The reaction SnH4(g) → SnH3* + H* (dissociative adsorption) at two neighbouring rebonded atoms at a step's foot (bare Si and bare Si) on clean Si(001)-(2×1) terraces separated by rebonded SB steps (4.73 nm² supercell) was studied in r²SCAN+rVV10 (remark: this method missed its lab check on barriers; no saddle was found; the steps were kept buckled, though a level form with spins is lower in some methods), where its ΔE‡ (from the start of the path) equals 0.00 eV.
The reaction O-SiHCl2* + H2O → O-SiHCl(OH)* + HCl (co-reactant's ligand exchange; following O-H* + SiHCl3 → O-SiHCl2* + HCl; the grafted Si is bonded to one O of the surface) on amorphous SiO₂ with an areal OH density of 4.1 groups/nm² (1.45 nm² supercell) was studied in ωB97M-V//r²SCAN+rVV10 with a CCSD(T) cluster correction (remark: r2SCAN+rVV10 missed its lab check on barriers; one patch of a glass that a learned potential made), where its activation barrier from the adsorbed state equals 0.67 eV, its ΔE_TS with reactants at infinite separation as reference equals 0.15 eV, its energy barrier of the reverse surface reaction, from adsorbed products equals 0.74 eV and its overall barrier height, largest energy difference between any state and a later, higher one, counting desorption equals 0.76 eV.
The etch step (*N)3SiF + HCl(g) → (*N)2SiClF + *NH (HCl breaking the Si-N back bond) on amorphous Si₃N₄ terminated with 4.3 F atoms and 4.3 NH groups per nm² (at the silicon atom that originally has one 1.58 Å Si-F bond and 1.73, 1.77 and 1.80 Å Si-N bonds, losing the 1.77 Å bond, 1.16 nm² per cell) was studied in r²SCAN+rVV10 (remark: this method missed its lab check on barriers; a higher saddle may lie on the way; its edge-sharing tetrahedra may be unusually reactive; one patch of a glass that a learned potential made; one site of one small amorphous model; the saddle covers only a later part of the step; the surface is metastable, as it has a lower form), where its energy barrier from the adsorbed reactants to the transition state equals 0.97 eV and its saddle-point energy relative to the separated-reactant asymptote equals 0.57 eV.
The reaction H* + H* → H2(g) (recombinative desorption) at neighbouring atoms of two dimers in one row (Si-H and Si-H) on otherwise clean Si(001)-(2×1) with one subsurface Ge atom directly below the reaction site (2.36 nm² supercell) was studied in r²SCAN+rVV10 (remark: this method missed its lab check on barriers; a bare dimer is flat rather than buckled in some state), where its reaction barrier equals 2.25 eV and its energy barrier of the reverse surface reaction, from adsorbed products equals 0.11 eV.